Computed values

Ca2PtZn3Ga4 [P-4m2] by r2SCAN → formation energy -0.51 eV/atom
Na3ScAl2Se6 [C2/m] by r2SCAN → electron effective mass 0.86 m_e
ZrYGe4 [Amm2] by r2SCAN → colour CIELAB (L*) 77, colour CIELAB (a*) 2, colour CIELAB (b*) 1, colour CIELAB (C*) 2
BaGaP2O8 [P-3] by r2SCAN → nearest neighbours (P–O) 1.53 Å, nearest neighbours (Ga–O) 1.95 Å, nearest neighbours (Ba–O) 2.92 Å
Sr2La2MgTi3O12 [P21/c] by r2SCAN shifted to the HSE06 gap → refractive index at long wavelengths 2.19, electronic permittivity 4.78, refractive index at 589 nm 2.26, birefringence at long wavelengths 0.059, birefringence at 589 nm 0.065, Abbe number 22
AgAu9Sn2 [P-1] by r2SCAN → electrons per atom (filled shells, Ag 4d) 9.9, band centre from the Fermi level (filled shells, Ag 4d) -4.46 eV, electrons per atom (filled shells, Au 5d) 9.7, band centre from the Fermi level (filled shells, Au 5d) -4.31 eV, electrons per atom (filled shells, Sn 5s) 1.7, band centre from the Fermi level (filled shells, Sn 5s) -7.09 eV
C6H10N6O4 [P-1] by HSE06 → calculated band gap 5.63 eV
PdCa5 [Pmma] by r2SCAN → field gradient Vzz (Pd) -3.54 ×10²¹ V/m², field gradient's asymmetry (Pd) 0.91, quadrupole coupling size (Pd) 56.4 MHz, highest NQR line (Pd) 15.1 MHz